short-circuited Mo(110)/HfO$_2$(001)/Mo(110) capacitor with a polar Pca2_1 film, 8 cation planes thick, bcc Mo strained to fit the film, abrupt single-domain model, polarization counted from cubic fluorite, with 1 O added for each outermost cation at its top interface, polarized away from the top interface by LDA on r2SCAN+rVV10 geometries (remark: not checked against measurements) -> top-interface n-type SBH change from its stoichiometric value 0.33 eV
short-circuited Ru(0001)/HfO$_2$(111)/Ru(0001) capacitor with a polar Pca2_1 film, 6 cation planes thick, hcp Ru strained to fit the film, abrupt single-domain model, polarization counted from cubic fluorite, with 1/2 F added for each outermost cation at its top interface, polarized away from the top interface by TASK on r2SCAN+rVV10 geometries (remark: not checked against measurements) -> top-interface n-type SBH change from its stoichiometric value 0.50 eV
short-circuited W(110)/Hf$_{0.5}$Zr$_{0.5}$O$_2$(001)/W(110) capacitor with a polar Pca2_1 film, 8 cation planes thick, ordered alloy, bcc W strained to fit the film, abrupt single-domain model, polarization counted from cubic fluorite, with 1/2 O removed and 1/2 N added for each outermost cation at its top interface, polarized toward the top interface by r2SCAN+rVV10 (remark: not checked against measurements) -> top-interface n-type SBH change from its stoichiometric value -0.77 eV